DFT results

As measured, unstrained ZnIn2Te4 (I-4) has a band gap of 1.4 eV (indirect, photoconductivity). When ZnIn2Te4 (I-4) (+0.8% biaxial strain in the (001) plane) is calculated with DFT-PBE, the calculated band gap Eg is 0.8 eV.

We ran DFT-PBEsol on Na2O (Pn-3m, no. 224) and found that its calculated band gap Eg is 0.7 eV.

When SnGeO4 (Cmmm, no. 65) (uniaxial strain ε = +1.6% along [100]) is calculated with GW (G0W0@PBE), the calculated band gap Eg is 2.0 eV.

Experiment gives GaSb (sphalerite, F-43m) a band gap of 0.72 eV. When GaSb (P4/mmm) is calculated with optB88-vdW, the calculated band gap Eg is 0.0 eV.

We ran DFT-PBE on Li3Bi2PS6 (P-3m1, no. 164) and found that its calculated band gap Eg is 0.5 eV.

When SrCaHf2O6 (P4/mmm) is calculated with DFT-r2SCAN, the calculated band gap Eg is 4.4 eV.

We ran DFT-HSE06 on NaTaS3 (R3m) (at 2 GPa) and found that its calculated band gap Eg is 0.9 eV.

We ran DFT-PBEsol on a 2D sheet of GeSb2Te4 (biaxial in-plane strain ε = +1%) and found that its calculated band gap Eg is 0.3 eV.

We ran HSE06@PBE on Mg2CdZnS4 (P4mm) (at 4.5 GPa) and found that its calculated band gap Eg is 1.5 eV.

In experiments on unstrained Ti (P63/mmc), the band gap is 0 eV (a metal, no gap). When fcc Ti (-1.5% (110) biaxial strain) is calculated with DFT-PBE, the calculated band gap Eg is 0.0 eV.

When unstrained TiO2 (anatase, I41/amd) is measured, the band gap is 3.3 eV. We ran mBJ on anatase TiO2 (I41/amd, no. 141) ([110]–[001] shear strain: +1.5%) and found that its calculated band gap Eg is 3.2 eV.

We ran revTPSS on ScAg2 (I4/mmm) and found that its calculated band gap Eg is 0.0 eV.

We ran DFT-PBE on CdHgTe2 (Cm, no. 8) (Cm configuration, 39% heteroatomic pairs) and found that its calculated band gap Eg is 0.2 eV.

When InGaAlN3 (P3m1, no. 156) (uniaxial strain ε = -1.2% along [0001]) is calculated with HSE06@PBE, the calculated band gap Eg is 2.0 eV.

When ZrGe2SiO8 (C2) (-1.5% biaxial strain in the (001) plane) is calculated with HSE06@PBE, the calculated band gap Eg is 6.3 eV.

We ran GW (G0W0@PBEsol) on TiSiC2 (P63mc, no. 186) and found that its calculated band gap Eg is 1.6 eV.